Calculated properties

* BaSrCrNbO6 [F-43m]: HSE (remark: not the ground state; doubtful: the cell and its end members may not have kept one structure) energy of mixing from Ba2CrNbO6 and Sr2CrNbO6 in the Fm-3m structure 5.827 meV/atom
* Cr2Fe5 [I4/mmm]: r²SCAN volume 11.5 Å³ per atom
* Sn2SSe2Te [Imm2, no. 44]: r²SCAN bulk modulus 36 GPa
* intermetallic VCo3Ga2(101) surface [P4/mmm, no. 123], 10.4 Å thick layer: r²SCAN surface energy 2.38 J/m²
* HfZr3NbN5 [I4mm], (110) surface, 4.5 Å film: DFT-LDA work function 2.50 eV
* SrCoZnP [P4/nmm], (101) surface, 3.5 Å film: MACE-MPA-0 (machine-learned potential) surface energy 0.87 J/m²
* PtNiCu6 [C2/m], neutral Ni-on-Pt antisite, 32-atom cell, from the pure elements: r²SCAN defect formation energy 0.74 eV
* intermetallic Pt2Zn3Sn2 [P63/mmc, no. 194], arsenic-for-tin substitution, substitution level 1/12: GGA-PBEsol density of states within about 0.4 eV of the Fermi level 0.273 states/eV per atom
* ZrTiPd2 [P4/mmm]: r²SCAN lattice constant a 3.111 Å, lattice constant c 7.042 Å, density 8.576 g/cm³, mean distance to the nearest neighbour 2.741 Å, mean distance from Ti to its 8 nearest neighbours 2.658 Å
* ilmenite TiNiO3 [R-3, no. 148]: LDA+U (remark: not the ground state) largest spin moment on one atom 1.669 μB [expt.: ordered moment = 2.3 μB (for Ni, neutron diffraction)]
* La2HfZrPt2 [Ibam], (001) surface, 4.7 Å film: HISS density of states within about 0.2 eV of the Fermi level 0.889 states/eV per atom
* strontium ruthenium iridium silicide (SrRuIrSi2) [I-4m2, no. 119], (100) surface, 10.4 Å thick layer: GGA-PBEsol surface energy 1.97 J/m²
* magnesium cobalt phosphide (MgCo6P4) [P-6m2, no. 187], chlorine-for-phosphorus substitution (9-fold site), substitution level 1/12: HSE density of states within about 0.4 eV of the Fermi level 0.313 states/eV per atom
* intermetallic Hf2Ni2Ga, (101)-oriented film, about 12 Å thick, orientation given in the ordered crystal's axes, with platinum in place of the outermost nickel: HSE theoretical band gap 0.00 eV
* rock-salt HfC [Fm-3m], Li substituting for Hf, 1 in 16: r²SCAN density of states within about 0.4 eV of the Fermi level 0.240 states/eV per atom
* β-Ge3N4 [P63/m], Si substituting for N (site 2 of 2), 1 in 16: mBJ theoretical widest gap near the Fermi level 2.737 eV, theoretical gap between filled and empty levels 0.000 eV
* rubidium telluride (Rb2Te5) [C2/m, no. 12], (110) surface, 13.5 Å thick layer: rMS-RPBEl electron affinity 2.50 eV
* GeSnS2Te2 [C2/m]: rev-vdW-DF2 lattice constant a 6.485 Å, lattice constant b 3.750 Å, lattice constant c 12.63 Å, density 5.522 g/cm³, mean distance to the nearest neighbour 2.717 Å, mean distance from Ge to its 6 nearest neighbours 2.818 Å
* ordered Mg0.25Hg0.75S [P-43m, no. 215]: AM05 theoretical band gap 0.35 eV
* ordered HgSe0.5Te0.5(100) surface [Pmn21, no. 31], 9.0 Å thick layer: LAK electron affinity 4.33 eV
* barium platinum germanide (BaPtGe3) [I4mm, no. 107], (100) surface, 4.6 Å thick layer: r²SCAN mean distance to the nearest neighbour 2.683 Å, distance between the film's outermost nuclei 2.986 Å, shortest distance between two atoms 2.454 Å
* Ba4Sr4CuAg3Sb4 [P-43m]: revPBE0 theoretical band gap 1.09 eV
* intermetallic Y3Ru2Ni(110) surface [P4/mmm, no. 123], 9.5 Å thick layer: MVS density of states within about 0.2 eV of the Fermi level 0.820 states/eV per atom
* InNH5OF4 [P-1, no. 2], neutral fluorine vacancy defect (site 4 of 4), 24-atom supercell: evGW0@r2SCAN theoretical widest gap near the Fermi level 3.905 eV, theoretical gap between filled and empty levels 3.066 eV
* Pd4Ag3Ga [I4/mmm], (100) surface, 8.3 Å film: HSEsol work function 4.55 eV
* intermetallic TaPt [Pmma, no. 51]: r²SCAN lattice constant a 4.642 Å, lattice constant b 2.787 Å, lattice constant c 5.003 Å, density 19.29 g/cm³, mean distance to the nearest neighbour 2.787 Å, mean distance from Ta to its 12 nearest neighbours 2.843 Å
* lanthanum palladium germanide (LaPd4Ge2) [P42/mnm, no. 136]: GGA-PBEsol elastic constant C33 210.4 GPa, elastic constant C44 69.68 GPa, Poisson's ratio (Hill average) 0.342, longitudinal speed of sound in a polycrystal 4.695 km/s, transverse speed of sound in a polycrystal 2.303 km/s, elastic Debye temperature 298.1 K
* intermetallic Y4RuIr2 [R-3m, no. 166], neutral iridium self-interstitial, 28-atom supercell: GGA-PBEsol density of states within about 0.4 eV of the Fermi level 0.475 states/eV per atom
* GaAg2GeTe4 [I-4, no. 82], zinc-for-gallium substitution, substitution level 1/4: r²SCAN substitution energy -0.42 eV
* Bi5Sb7 [Cm], (010) surface, 6.6 Å film: BEEF-vdW (remark: doubtful: it includes the strain energy of another functional's geometry) surface energy 0.45 J/m²
* lithium scandium iodide (LiScI4) [C2/m, no. 12], ultrathin sheet, 1 layer thick: TM (remark: doubtful: it includes the strain energy of another functional's geometry) energy of formation -1.46 eV per atom
* lanthanum palladium selenide (LaPd4Se2) [P42/mnm, no. 136], tellurium-for-selenium substitution, substitution level 1/8: PET-MAD-S 1.6 (machine-learned potential) substitution energy 0.10 eV